Task: estimate the PBE0@PBE result for a (11-20) film of LiGaS2 (about 8 Å thick (on the ordered crystal's own axes), with Se for the outermost S).
Answer: calculated minimum vertical band gap 3.772 eV

Task: estimate the DFT-PBE result for GaAl4As4Sb(11-20) surface [R3m] (8.2 Å slab) (remark: doubtful: it includes the strain energy of another functional's geometry).
Answer: surface energy per unit area 0.6 J m-2

Q: What does DFT-r2SCAN give for zincblende GaAs(110) surface (4.0 Å slab)?
A: The average distance from each atom to its closest neighbor is 2.390 angstrom, the z_max − z_min of the slab's atomic positions is 2.478 angstrom and the shortest interatomic contact is 2.390 angstrom.

Task: estimate the HSEsol result for CdHgS2 [Cm] ((10-10) biaxial strain, ε_∥ = +0.8%).
Answer: calculated maximum bandgap in the neighbourhood of the Fermi energy 1.048 eV and calculated HOMO-LUMO gap 1.048 eV